{"formula": "initially unpassivated 4H-SiC(11-20) with 29.8 nm⁻² adsorbed F", "case": "reaction F(g) → F(surface), A = 1.07 nm² per surface cell", "xc": "r²SCAN+rVV10", "remark": "this method missed its lab check on metals; a rebuilt layer, which a real surface needn't reach", "ΔE_r averaged over coverage from 0 to this value [eV]": -4.92}
{"formula": "non-crystalline InGaZnO4 formed by cooling at 3 kelvin per picosecond", "case": "In atom (bonded to 5 O; 2.62 Å from the defect) (the lower in shift of 2 such) at interstitial H (charge +1; as a hydroxyl; nearest metals In at 2.6 Å, In at 2.6 Å, In at 2.6 Å, Zn at 2.7 Å and Zn at 3.0 Å)", "xc": "r2SCAN", "remark": "not checked against measurements; a learned potential made the glass; without the cell's charged background, about 0.2 eV higher per unit of positive charge; with the core hole its sign may differ", "In 1s BE shift (initial state only) vs. mean In BE of the defect-free film [eV]": 0.35, "defect-induced initial-state shift in the In 1s binding energy of the same atom [eV]": 0.15}
{"formula": "amorphous Ga2O3", "case": "O atom (bonded to 3 Ga; 2.94 Å from the defect) at an O vacancy holding two H (charge 0; as two H on metals; the missing O was bonded to 3 Ga; nearest metals Ga at 1.7 Å, Ga at 2.1 Å, Ga at 2.9 Å, Ga at 3.2 Å and Ga at 3.5 Å)", "xc": "HSE06 on r²SCAN geometries", "remark": "such values missed their lab check; a learned potential made the glass", "¹⁷O QCC (C_Q) [MHz]": 5.34}
{"formula": "Al(CH3)3 + CF3 → Al(CH2)(CH3)2 + CHF3 (abstraction, gas phase)", "xc": "PW6B95-D3(BJ)//ωB97X-D3(BJ)", "H(products) − H(reactants) at 298 K [kJ mol⁻¹]": -26.6}
{"formula": "amorphous indium zinc oxide with an atomic In:Zn ratio of 2:1", "case": "Zn atom (bonded to 4 O; 2.46 Å from the defect) at interstitial H (charge +1; as a hydroxyl; nearest metals Zn at 2.4 Å, Zn at 2.5 Å, Zn at 2.5 Å, In at 2.8 Å and Zn at 2.9 Å)", "xc": "LAK on r²SCAN geometries", "remark": "such values missed their lab check; a learned potential made the glass; the sign means little, as η is near 1", "QCC C_Q for Zn-67 [MHz]": 14.3}
{"formula": "reaction AlH3(N(CH3)3)* → AlH2(N(CH3)3)* + H* on Mo(110) precovered with 3.6 N(CH3)2 per nm²", "case": "lateral cell area: 1.12 nm²", "xc": "r²SCAN+rVV10//rev-vdW-DF2", "remark": "the same calculation in rev-vdW-DF2 missed its lab check on clean surfaces' barriers; the layer rearranges into a higher form than its reference, and a lower one may exist; it may split as it lands", "forward activation barrier from the adsorbed reactant [eV]": 0.06}
{"formula": "amorphous gallium zinc oxide with an atomic Ga:Zn ratio of 1:1", "case": "Zn atom (bonded to 4 O; 3.24 Å from the defect) at an O vacancy with one H 2.2 Å away (charge -1; as H on metal; the missing O was bonded to 1 Ga and 3 Zn; the metals nearest to the vacant site are Ga at 1.5 Å, Zn at 1.7 Å, Zn at 1.8 Å, Zn at 2.0 Å and Ga at 3.3 Å)", "xc": "r2SCAN", "remark": "such values missed their lab check; a learned potential made the glass; metals trap two of the electrons", "QCC C_Q for Zn-67 [MHz]": -31.3, "asymmetry parameter η of the electric field gradient tensor": 0.79}
{"formula": "clean GaN(10-10)", "case": "ordered monolayer of the alcohol C8H18O (R-OH → RO* + H*, R = octyl, H* on a surface anion), surface density 3.04 molecules per nm², 1 in each cell", "xc": "r²SCAN+rVV10 on rev-vdW-DF2 geometries", "remark": "this kind of calculation missed its lab check; such changes were mostly too negative", "work function shift relative to the uncoated surface, from the vacuum potential step in the absence of band bending [eV]": 0.00}
{"formula": "AlAs(110) (clean surface)", "case": "reaction Te (adatom) + As (top layer) → Te (top layer) + As (adatom) (incorporation of an adatom), lateral cell size 1.36 nm²", "xc": "r²SCAN+rVV10", "remark": "charges from the smooth valence density", "Bader charge of the Te atom (as an adatom) [e]": -0.51, "Bader charge of the Te atom (in the top layer) [e]": -1.27}
{"formula": "reaction NiCp(NO)* → Ni(NO)* + (Cp)* on Al/Ni-terminated NiAl(110) precovered with 10.7 H per nm²", "case": "lateral cell area: 0.94 nm²", "xc": "rev-vdW-DF2", "remark": "this method missed its lab check on clean surfaces' barriers; the barrier may be too high, as the path starts above the reactants' lowest state; the saddle has no imaginary mode on a rigid slab; the layer rearranges into a higher form than its reference, and a lower one may exist; the clean surface was searched harder than the layer", "coverage-induced shift of the transition-state energy from its clean-surface value, both relative to the gas phase [eV]": 1.94}
{"formula": "amorphous Ga-Zn oxide (Ga:Zn = 2:1)", "case": "O atom (bonded to 2 Ga and 1 Zn; 3.19 Å from the defect) at interstitial H (charge -1; as H on metal; nearest metals Zn at 1.6 Å, Ga at 1.9 Å, Ga at 2.9 Å, Ga at 2.9 Å and Ga at 3.0 Å)", "xc": "r2SCAN", "remark": "not checked against measurements; a learned potential made the glass; usually not the lowest form at this charge; without the cell's charged background, about 0.2 eV higher per unit of positive charge; with the core hole its sign may differ", "O 1s BE shift (initial state only) vs. mean O BE of the defect-free film [eV]": -0.10, "defect-induced initial-state shift in the O 1s binding energy of the same atom [eV]": -0.36}
{"formula": "β-trisilicon tetranitride", "case": "H_{i}-Al_{Si}, net spin moment: 1 μB for charge -1, 0 μB for charge -2", "xc": "DD-r²SCAN", "remark": "one charge is never the lowest (negative U); it has rearranged away from the named sites; the pair isn't bound at some charges; one vibration describes it poorly; from an extrapolated curve; such barriers missed their lab check, and real ones can be far lower", "classical hole capture barrier at charge -2 from the configuration coordinate diagram [eV]": 1.39}